Calculated properties

formula & symmetry & case & method & result \\
\hline
hexagonal NSc₂ & P6₃mc & - & HSE06 & volume per atom 16 Å3/atom \\
cubic AgNNi₃ & Pm3̄m & (001)-plane biaxial strain: +1.5% & TM & volume per atom 11 Å3/atom \\
orthorhombic O₃SiZn & Ibam & - & HSE06 & calculated band-gap energy 5.4 eV \\
rhombohedral Cd₅PbSe₆ & R3 & - & LDA & calculated direct band gap 1.090 eV \\